Computed values

Task: estimate the r2SCAN+rVV10 result for C3H5ClN4O4 [P21/c].
Answer: hole effective mass along b 19 m₀ and hole mass parallel to the c-axis 20 m₀

Q: What does DFT-r2SCAN give for K<sub>3</sub>Sn(HF<sub>2</sub>)F<sub>6</sub> [#15]?
A: The hole mass parallel to the c-axis is 5.5 m₀.

Q: What does r2SCAN+U give for Mg4FeO5 [P-1]?
A: The m*<sub>h</sub> (5° off [101]) is 11 m₀ and the m*<sub>h</sub> (29° off [110]) is 16 m₀.

Q: What does DFT-r2SCAN give for CsLuP2O7 [P21/c]?
A: The hole effective mass m<sub>h</sub>* at 19° from the (001) normal is 11 m₀, the hole effective mass along b is 12 m₀ and the hole effective mass at 19 degrees from the crystallographic a direction is 48 m₀.

Task: estimate the r2SCAN+rVV10 result for Rb2NbI4Cl2 [C2/m].
Answer: hole effective mass along b 2.7 m₀, m* of holes at 18° from the c-axis 18 m₀ and hole mass 18° off the bc-plane normal 44 m₀

Task: estimate the DFT-r2SCAN result for K2NiF4-type Rb<sub>2</sub>MgF<sub>4</sub> [#139].
Answer: hole effective mass in the ab plane 8.3 m₀ and hole mass parallel to the c-axis 28 m₀

Q: What does r2SCAN+U give for MnSc<sub>2</sub>TeO<sub>8</sub> [#65]?
A: The hole effective mass along b is 1.9 m₀, the a-axis hole effective mass is 2.0 m₀ and the hole mass parallel to the c-axis is 2.4 m₀.

Task: estimate the r2SCAN+rVV10 result for W<sub>3</sub>MoTe<sub>6</sub>Se<sub>2</sub> [#187].
Answer: hole effective mass in the ab plane 0.50 m₀ and hole mass parallel to the c-axis 23 m₀